{"formula": "CeSiZn", "sg": "P-6m2", "xc": "DFT-r2SCAN", "resistivity times mean free path along worst axis [×10⁻¹⁶ Ω m²]": 24.5}
{"formula": "Au2GaInSr", "sg": "I-4m2", "xc": "DFT-r2SCAN", "resistivity times mean free path along worst axis [×10⁻¹⁶ Ω m²]": 18.0}
{"formula": "YAgGa6", "sg": "P4/mmm", "xc": "DFT-r2SCAN", "resistivity times mean free path along worst axis [×10⁻¹⁶ Ω m²]": 35.6}
{"formula": "Al4BaPd", "sg": "Cmcm", "xc": "DFT-r2SCAN", "resistivity times mean free path along worst axis [×10⁻¹⁶ Ω m²]": 36.9}
{"formula": "Fe2PS3", "sg": "Pm", "xc": "DFT-r2SCAN", "resistivity times mean free path along worst axis [×10⁻¹⁶ Ω m²]": 216}
{"formula": "Ti4CoNi", "sg": "P4/mmm", "xc": "DFT-r2SCAN", "resistivity times mean free path along worst axis [×10⁻¹⁶ Ω m²]": 16.4, "spin polarisation of current [%]": 19}
{"formula": "Ag4Ge4Sc3", "sg": "Immm", "xc": "DFT-r2SCAN", "resistivity times mean free path along worst axis [×10⁻¹⁶ Ω m²]": 62.4}
{"formula": "Ag2Au5Pt", "sg": "Pbam", "xc": "DFT-r2SCAN", "resistivity times mean free path along worst axis [×10⁻¹⁶ Ω m²]": 13.0}
{"formula": "La4GaSiN", "sg": "Cmcm", "xc": "DFT-r2SCAN", "resistivity times mean free path along worst axis [×10⁻¹⁶ Ω m²]": 46.6}
{"formula": "CoGa4Ni2Sc", "sg": "R-3m", "xc": "DFT-r2SCAN", "resistivity times mean free path along worst axis [×10⁻¹⁶ Ω m²]": 35.6, "spin polarisation of current [%]": 37}
{"formula": "La2N3V", "sg": "C2/c", "xc": "DFT-r2SCAN", "resistivity times mean free path along worst axis [×10⁻¹⁶ Ω m²]": 111}
{"formula": "AsBLaRh3", "sg": "Cmcm", "xc": "DFT-r2SCAN", "resistivity times mean free path along worst axis [×10⁻¹⁶ Ω m²]": 33.2}
{"formula": "C4OTi5", "sg": "Immm", "xc": "DFT-r2SCAN", "resistivity times mean free path along worst axis [×10⁻¹⁶ Ω m²]": 28.6}
{"formula": "Y6AuZn2", "sg": "Immm", "xc": "DFT-r2SCAN", "resistivity times mean free path along worst axis [×10⁻¹⁶ Ω m²]": 41.3}
{"formula": "Rh3RuTi4", "sg": "P4/mmm", "xc": "DFT-r2SCAN", "resistivity times mean free path along worst axis [×10⁻¹⁶ Ω m²]": 13.1}
{"formula": "Ca3Pd2Zn4", "sg": "C2/m", "xc": "DFT-r2SCAN", "resistivity times mean free path along worst axis [×10⁻¹⁶ Ω m²]": 17.4}
{"formula": "Cu6HfSi2", "sg": "P4/mmm", "xc": "DFT-r2SCAN", "resistivity times mean free path along worst axis [×10⁻¹⁶ Ω m²]": 12.7}
{"formula": "HfZrMoPt", "sg": "P4mm", "xc": "DFT-r2SCAN", "resistivity times mean free path along worst axis [×10⁻¹⁶ Ω m²]": 18.4}
{"formula": "AgFePSr", "sg": "P4/nmm", "xc": "DFT-r2SCAN", "resistivity times mean free path along worst axis [×10⁻¹⁶ Ω m²]": 69.2}
{"formula": "CaLa2Mg3", "sg": "P4/mmm", "xc": "DFT-r2SCAN", "resistivity times mean free path along worst axis [×10⁻¹⁶ Ω m²]": 26.2}
{"formula": "VW", "sg": "P21/m", "xc": "DFT-r2SCAN", "resistivity times mean free path along worst axis [×10⁻¹⁶ Ω m²]": 7.72}
{"formula": "Ag8Ca3Sn", "sg": "R3m", "xc": "DFT-r2SCAN", "resistivity times mean free path along worst axis [×10⁻¹⁶ Ω m²]": 30.1}
{"formula": "CaMg2Y", "sg": "P4/mmm", "xc": "DFT-r2SCAN", "resistivity times mean free path along worst axis [×10⁻¹⁶ Ω m²]": 19.1, "spin polarisation of current [%]": -13}
{"formula": "CaLaMgZn", "sg": "P4mm", "xc": "DFT-r2SCAN", "resistivity times mean free path along worst axis [×10⁻¹⁶ Ω m²]": 24.7, "spin polarisation of current [%]": -11}
{"formula": "GaSrZn2", "sg": "Amm2", "xc": "DFT-r2SCAN", "resistivity times mean free path along worst axis [×10⁻¹⁶ Ω m²]": 21.0}
{"formula": "MgZn2Zr6", "sg": "C2/m", "xc": "DFT-r2SCAN", "resistivity times mean free path along worst axis [×10⁻¹⁶ Ω m²]": 20.4}
{"formula": "SrRhAgP", "sg": "P4/nmm", "xc": "DFT-r2SCAN", "resistivity times mean free path along worst axis [×10⁻¹⁶ Ω m²]": 52.4}
{"formula": "Ni2SnZr2", "sg": "P4/mbm", "xc": "DFT-r2SCAN", "resistivity times mean free path along worst axis [×10⁻¹⁶ Ω m²]": 36.1}
{"formula": "AlBa3Sn3", "sg": "C2/m", "xc": "DFT-r2SCAN", "resistivity times mean free path along worst axis [×10⁻¹⁶ Ω m²]": 222}
{"formula": "Ga2Ir3La", "sg": "P6/mmm", "xc": "DFT-r2SCAN", "resistivity times mean free path along worst axis [×10⁻¹⁶ Ω m²]": 21.0}
{"formula": "O8Pu3Y", "sg": "R-3m", "xc": "r2SCAN+U", "resistivity times mean free path along worst axis [×10⁻¹⁶ Ω m²]": 86.9, "spin polarisation of current [%]": 100}
{"formula": "OSc2Zr", "sg": "Cmmm", "xc": "DFT-r2SCAN", "resistivity times mean free path along worst axis [×10⁻¹⁶ Ω m²]": 40.8}